[HSE06 hybrid DFT] ZnBe3Se4 (space group P-43m), ε_biax = +1.5% in the (110) plane, all other strains zero: calculated minimum direct band gap = 3.568 eV
[PBEsol+U] Y2ZnO4 (space group Cmcm): calculated minimum direct band gap = 2.831 eV
[HSE06 hybrid DFT] magnesium orthogermanate (space group Imma), uniaxially strained by +1% along [001]: calculated minimum direct band gap = 4.956 eV, strain energy Es = 0.580 meV per atom, uniaxial stress (tension positive) = 1.810 GPa [experiment: Mg2GeO4 (spinel, Fd-3m): optical gap 5.1 eV (film, spectroscopic ellipsometry)]
[DFT (PBEsol)] RhNbGe (space group F-43m): calculated minimum direct band gap = 0.982 eV
[HSE06 hybrid DFT] Cd2MgS3 (space group Immm): calculated minimum direct band gap = 1.709 eV
[CAM-B3LYP] Cd2HgS2Te (space group P3m1): calculated minimum direct band gap = 2.647 eV
[HSE06 hybrid DFT] AlHI (space group Immm): calculated minimum direct band gap = 1.396 eV
[r2SCAN0] ReNa3O4 (space group I-42m): calculated minimum direct band gap = 4.205 eV
[HSE12s] Al2MgB2O7 (space group R32): calculated minimum direct band gap = 6.827 eV
[HSE06 hybrid DFT] NaInSnF6 (space group P312), -0.5% biaxial strain in the (0001) plane: calculated minimum direct band gap = 4.639 eV, strain energy Es = 0.135 meV per atom, ⟨σ∥⟩ (tension positive) = -0.250 GPa
[HSE06 hybrid DFT] Rb2GeF4Br2 (space group I4/mmm), +0.75% biaxial strain in the (100) plane: calculated minimum direct band gap = 5.426 eV
[HSE06 hybrid DFT] NaInGeF6 (space group P312): calculated minimum direct band gap = 5.033 eV
[r2SCAN meta-GGA] Ag2TeF6 (space group R-3): calculated minimum direct band gap = 3.231 eV
[DFT-LDA] GaAuTe2 (space group P1), (001)-plane biaxial strain: +0.5%: calculated minimum direct band gap = 0.721 eV
[r2SCAN50] CdCs2S2 (space group Ibam), (010)-plane biaxial strain: +0.8%: calculated minimum direct band gap = 5.670 eV
[sX-LDA] tetragonal silicon disulfide (space group I-42d), (100)-plane biaxial strain: -0.8%: calculated minimum direct band gap = 3.800 eV